First-principles data

1. Nb₅V (C2/m): r²SCAN atomic volume 17.3 Å3/atom
2. Ag₃Br₂Cl₃ (Cm): PET-OMat-S (machine-learned potential) atomic volume 28.3 Å3/atom
3. NaAlP₂Se₆ (C2): MACE-MPA-0+D3(BJ) (machine-learned potential) atomic volume 23.8 Å3/atom
4. CoNi₂Si₃ (P4/mmm): r²SCAN atomic volume 10.7 Å3/atom
5. CdHg₅S₂Se₄ (P1): PBEsol atomic volume 27.7 Å3/atom
6. Sc₃RhCo₂ (P4/mmm): MACE-MPA-0 (machine-learned potential) atomic volume 15.8 Å3/atom
7. Zr₃SSe₅ (Cm): rev-vdW-DF2 atomic volume 24.7 Å3/atom
8. Mg12S10TeSe (C2): HSE06 atomic volume 23.8 Å3/atom